formula  symmetry  case  functional  remark  mean distance from the Ga site to its 6 nearest neighbours [Å]
monoclinic Sc3Ga2AlN6  C2/m  -  DFT (PBEsol)  -  2.162
monoclinic Ga2AlN3  C2/m  -  DFT (r2SCAN)  -  2.088
monoclinic GaScSi2O7  C2  -  DFT (PBEsol)  -  2.004
Y6GaAlN8  C2/m  -  DFT (PBEsol)  -  2.258
Sc2AlGaN4  Cm  -  DFT (PBEsol)  -  2.165
monoclinic H3GaO3  P2_1/c  -  PBE+D3(BJ)  -  2.007
monoclinic Y3Sc4GaN8  Pm  -  DFT (PBE)  -  2.312
Sc3In2GaN6  C2/m  -  DFT (LDA)  -  2.171
monoclinic Ti2GaSeS2  C2  -  DFT (PBEsol)  -  2.583
monoclinic GaInAlN3  C2/m  -  DFT (PBEsol)  -  2.151
Ga4Se3Te3  P2/m  -  PBE+D3(BJ)  -  2.747
monoclinic YSc2GaN4  C2/m  -  DFT (PBEsol)  -  2.250
cubic K2AgGaF6  Fm-3m  lattice fixed to that of K2AgInF6  DFT (PBEsol)  doubtful  1.934
monoclinic Sc5GaN6  C2/m  -  DFT (r2SCAN)  -  2.211
monoclinic YSc4GaN6  Cm  -  DFT (r2SCAN)  -  2.281